Calculated properties

Calculations on the (110) surface of Ga2PSb (I-42d) (16.3 Å film) with PBEsol yield a CBM depth below vacuum of 4.15 eV.